First-principles data

Within r²SCAN, germanium interstitial migration in cubic calcium fluoride (path: the lowest for long-range travel, charge +2) (remark: depends on the cell's size; not checked against measurements) is found to have a lowest principal value of the saddle's elastic dipole less the ground state's orientation average (positive if it expands the crystal) of 2.2 eV, a middle principal value of the saddle's elastic dipole less the ground state's orientation average (positive if it expands the crystal) of 11.9 eV and a highest principal value of the saddle's elastic dipole less the ground state's orientation average (positive if it expands the crystal) of 14.3 eV.